Computed values

compound, symmetry, method, result
LaZnGa, No. 186, BLYP, DOS near EF (about ±0.2 eV) 0.179 states/eV per atom
Y₂HgAl, No. 123, r²SCAN, mean atomic volume 24.5 Å^3/atom